Calculated properties

Calculations on MgCu2O3 [Pmmn] (+4.5% shear strain between [001] and [010]) with LDA yield a DOS within ~0.4 eV of E_F of 0.390 states/eV per atom, an E(ε) − E(0) of 2.681 meV per atom and a shear stress of 1.993 GPa.
Calculations on Sc4Te3Se [Pm-3m, no. 221] (Imma chemical order, 50% hetero-pairs) with r2SCAN yield a DOS within ~0.4 eV of E_F of 0.821 states/eV per atom.
With PBEsol, we obtain for VNbTaO6 [P42nm] (remark: not the ground state) a DOS within ~0.4 eV of E_F of 0.423 states/eV per atom, an electron spin polarization in an energy window around E_F of 34.00 % and a largest single-site spin moment (m_max) of 1.998 Bohr magnetons.
With PBEsol, we obtain for Sr4Pd2Au [R-3m] (R-3m order with 100% unlike pairs) a DOS within ~0.4 eV of E_F of 0.557 states/eV per atom.
With r²SCAN+D3(BJ), we obtain for TiMo3Se6Te2 [Imm2, no. 44] ((010)-plane biaxial strain: +2.25%) a DOS within ~0.4 eV of E_F of 0.389 states/eV per atom, an E(ε) − E(0) of 11.35 meV per atom and a direction-averaged in-plane stress σ_ip (positive for tension) of 3.756 GPa.
With PBEsol, we obtain for K2ZrTaN6 [P4/mmm, no. 123] (P4/mmm chemical order, 33% hetero-pairs) a DOS within ~0.4 eV of E_F of 1.002 states/eV per atom and a relative energy E_rel (reference: Fm-3m ordering) of 18.26 meV per atom.
With HSE06, we obtain for V8CrMo3 [C2/m, no. 12] ((100)-plane biaxial strain: +1.5%) a DOS within ~0.4 eV of E_F of 0.862 states/eV per atom, an E(ε) − E(0) of 5.954 meV per atom and a direction-averaged in-plane stress σ_ip (positive for tension) of 4.758 GPa.
With BLYP, we obtain for ScHf3Co8 [R3m, no. 160] a DOS within ~0.4 eV of E_F of 1.279 states/eV per atom.
Calculations on MnAg2 [Pnma, no. 62] with r2SCAN yield a DOS within ~0.4 eV of E_F of 0.402 states/eV per atom and a largest single-site spin moment (m_max) of 4.264 Bohr magnetons.
With TM, we obtain for MgCdSc3Ag [I4/mmm, no. 139] ((110)-plane biaxial strain: +1%) a DOS within ~0.4 eV of E_F of 0.983 states/eV per atom.
Calculations on Ti8CdCu3 [C2/m, no. 12] (+1.2% [001] uniaxial strain) with r2SCAN yield a DOS within ~0.4 eV of E_F of 0.808 states/eV per atom, an E(ε) − E(0) of 0.571 meV per atom and an applied uniaxial stress (σ > 0 for tension) of 0.946 GPa.
Calculations on AgAuCu3In [P-3m1, no. 164] (P-3m1 chemical order, 100% hetero-pairs) with HSE06 yield a DOS within ~0.4 eV of E_F of 0.244 states/eV per atom.
Calculations on Sr2AgHgBi2 [P3m1, no. 156] ((0001)-plane biaxial strain: -0.75%) with r²SCAN+rVV10+SOC yield a DOS within ~0.4 eV of E_F of 0.228 states/eV per atom.
With PBEsol, we obtain for Fe8Rh3Pt2Ni3 [Amm2] a DOS within ~0.4 eV of E_F of 1.075 states/eV per atom, an electron spin polarization in an energy window around E_F of -9.53 % and a largest single-site spin moment (m_max) of 2.722 Bohr magnetons.
With vdW-DF-cx, we obtain for Ti2Pt3S3Se7 [P3m1, no. 156] (P = 4 GPa) a DOS within ~0.4 eV of E_F of 0.321 states/eV per atom.
Calculations on SrCaMg2Cu4 [P4/mmm] (+1% uniaxial strain along [100]) with r2SCAN yield a DOS within ~0.4 eV of E_F of 0.411 states/eV per atom, an E(ε) − E(0) of 0.262 meV per atom and an applied uniaxial stress (σ > 0 for tension) of 0.411 GPa.
Calculations on TaNbRu3 [Cmcm, no. 63] with PBEsol yield a DOS within ~0.4 eV of E_F of 0.739 states/eV per atom.
Calculations on Ag3TeSe4 [C2/m, no. 12] (C2/m chemical order, 42% hetero-pairs) with PBEsol yield a DOS within ~0.4 eV of E_F of 0.445 states/eV per atom.
Calculations on CoNi7B4 [Cmm2, no. 35] with PBEsol+SOC yield a DOS within ~0.4 eV of E_F of 0.729 states/eV per atom, a largest single-site spin moment (m_max) of 0.555 Bohr magnetons and a maximum absolute site-resolved orbital moment m_orb of 0.017 Bohr magnetons.
Calculations on Mg2Ge [Pnma, no. 62] ((001)-plane biaxial strain: -0.8%) with r2SCAN yield a DOS within ~0.4 eV of E_F of 0.152 states/eV per atom, an E(ε) − E(0) of 1.110 meV per atom and a direction-averaged in-plane stress σ_ip (positive for tension) of -1.049 GPa.
Calculations on LuScNb2Si2 [P21/m, no. 11] with r²SCAN+SOC yield a DOS within ~0.4 eV of E_F of 0.677 states/eV per atom.
Calculations on SrFeN2 [Cmce] with LDA yield a DOS within ~0.4 eV of E_F of 0.634 states/eV per atom.
Calculations on Hf6PtSn [R-3, no. 148] with r2SCAN yield a DOS within ~0.4 eV of E_F of 0.890 states/eV per atom and a relative energy E_rel (reference: P-3 ordering) of 32.39 meV per atom.
With PBEsol, we obtain for Cr2VNb2N5 [P1, no. 1] (Cm ordering) a DOS within ~0.4 eV of E_F of 0.610 states/eV per atom, an electron spin polarization in an energy window around E_F of 23.09 %, a largest single-site spin moment (m_max) of 2.077 Bohr magnetons and a relative energy E_rel (reference: C2/m ordering) of 13.07 meV per atom.
Calculations on PuRu2 [P63/mmc, no. 194] with PBEsol+SOC yield a DOS within ~0.4 eV of E_F of 2.051 states/eV per atom, a largest single-site spin moment (m_max) of 4.199 Bohr magnetons and a maximum absolute site-resolved orbital moment m_orb of 2.319 Bohr magnetons.
With HSE06+D3(BJ), we obtain for WReS2Te2 [P-3m1, no. 164] a DOS within ~0.4 eV of E_F of 0.312 states/eV per atom.
Calculations on Ti2Si2MoC5 [P3m1, no. 156] (P3m1 chemical order, 25% hetero-pairs) with PBEsol yield a DOS within ~0.4 eV of E_F of 0.312 states/eV per atom.
With r2SCAN, we obtain for Ti8InC4 [I4/m] a DOS within ~0.4 eV of E_F of 0.551 states/eV per atom.
Calculations on MnGa2Al6 [P-62c, no. 190] with SOGGA yield a DOS within ~0.4 eV of E_F of 0.320 states/eV per atom and a configurational energy relative to the ordered P-62m structure containing 0% unlike pairs of 56.24 meV per atom.
Calculations on Sc5TiZn6 [Immm, no. 71] with PBEsol yield a DOS within ~0.4 eV of E_F of 0.879 states/eV per atom, an electron spin polarization in an energy window around E_F of 0.51 %, a G_H of 46.74 GPa, a Young's modulus E in the Hill approximation of 119.3 GPa, a largest single-site spin moment (m_max) of 0.421 Bohr magnetons and a ν (Hill average) of 0.276.
Calculations on BaCaIn2Bi4 [Imma, no. 74] with r2SCAN (remark: doubtful) yield a DOS within ~0.4 eV of E_F of 0.351 states/eV per atom.
Calculations on Y6In3O2 [I4/mmm] (+1.6% biaxial strain in the (001) plane) with HSE06 yield a DOS within ~0.4 eV of E_F of 0.357 states/eV per atom, an E(ε) − E(0) of 3.520 meV per atom and a direction-averaged in-plane stress σ_ip (positive for tension) of 1.768 GPa.